Crystal, Case, Functional, Remark, Result
dried a-SiO2 slab with a free OH coverage of 1.4 nm⁻² and strained Si exposed at the surface, "surface O atom (bonded to Si, and to Mo of the adsorbate; 0.9 Å below the adsorbate-free surface's top heavy atom) beside reacted Mo(NMe2)4 (split into C6H18MoN3 (on O) and C2H6N (on Si)), coverage 0.69 per nm²", r²SCAN ΔSCF on r²SCAN+rVV10 geometries, "its lab check passed, but had no case like this; one small patch, and a learned potential made the glass; the surface is metastable, as it has a lower form; other products may be lower", "EB(O 1s) (adsorbate-free surface E_vac = 0, calibrated to one experimental line) 535.13 eV; ΔBE(O 1s) vs. the substrate peak -3.04 eV; O 1s BE shift from the substrate line (initial-state part only) -2.06 eV; ΔBE_final(O 1s) vs. substrate peak -0.98 eV"
hydroxylated m-HfO2(-111) with terminal and bridging OH coverages of 2.3 and 2.3 nm⁻², "surface O atom (bonded to 2 Hf, and to Hf of the adsorbate; 0.7 Å below the adsorbate-free surface's top heavy atom) beside the adsorbed product of the step O-H* + O-Hf(NMe2)3* → (O)2Hf(NMe2)2* + HNMe2 (earlier: Hf(NMe2)4 binds at O-H and loses NMe2 as HNMe2), coverage 0.76 per nm²", HSE06 ΔSCF on r²SCAN+rVV10 geometries, "its lab check passed, but had no case like this; the product may have lower forms", "EB(O 1s) (adsorbate-free surface E_vac = 0, calibrated to one experimental line) 534.79 eV; ΔBE(O 1s) vs. the substrate peak -0.40 eV"
clean α-Al2O3(0001), "surface O atom (bonded to 3 Al, and to Zn of the adsorbate; 0.2 Å below the adsorbate-free surface's top heavy atom; one of 3 alike) beside reacted ZnEt2 (split into C2H5Zn (on O) and C2H5 (on Al)), coverage 0.73 per nm²", r²SCAN ΔSCF on r²SCAN+rVV10 geometries, "its lab check passed, but had no case like this; other products may be lower", "EB(O 1s) (adsorbate-free surface E_vac = 0, calibrated to one experimental line) 535.70 eV; ΔBE(O 1s) vs. the substrate peak 0.36 eV; O 1s BE shift from the substrate line (initial-state part only) 0.17 eV; ΔBE_final(O 1s) vs. substrate peak 0.19 eV"
O(2×2)/Ru(0001) surface with hcp-site O at 1/4 ML coverage, "surface O atom (bonded to 3 Ru, and to Hf of the adsorbate; 0.1 Å above the adsorbate-free surface's top heavy atom) beside intact adsorbed Hf(OMe)4, coverage 0.99 per nm²", r²SCAN ΔSCF on r²SCAN+rVV10 geometries, "its lab check passed, but had no case like this", "O 1s BE (vs. EF, one-point calibration to experiment) 530.45 eV"
"O-covered Mo(110) (0.50 ML, threefold sites, 2×1)", "surface O atom (bonded to 3 Mo, and to Si of the adsorbate; 0.3 Å above the adsorbate-free surface's top heavy atom) beside reacted SiMe3(OMe) (split into C3H9Si (on O) and CH3O (on Mo)), coverage 0.89 per nm²", PBEsol ΔSCF on r²SCAN+rVV10 geometries, "its lab check passed, but had no case like this; other products may be lower", "O 1s BE (vs. EF, one-point calibration to experiment) 531.64 eV"